When InGa2BN4 (P3m1) is calculated with DFT (PBE), the calculated E_gap is 0.80 eV.
When CdZnTe2 (P3m1) is calculated with DFT (r2SCAN), the calculated E_gap is 1.26 eV.
We ran DFT (PBE) on RbTaO3 (R3m) and found that its calculated E_gap is 2.51 eV.
When Sn4CuFe6 (R-3m) (under 5 GPa pressure) is calculated with DFT (PBEsol), the calculated E_gap is 0.00 eV.